Calculated properties

## aqueous [Fe(C10H12N2O8)(OH)]²⁻, distorted pentagonal bipyramidal, sextet, ligand bound by 2 amine N and 4 carboxyl O; ligand, in any protonation state: ethylenediaminetetraacetate
B3LYP-D4/C-PCM with no outer waters results
shortest Fe–O(carboxyl) bond length: 2.009 Å
d_max(Fe–O_carboxyl): 2.223 Å
iron–amine nitrogen bond length: 2.441 Å
Fe–O(hydroxo) bond length: 1.952 Å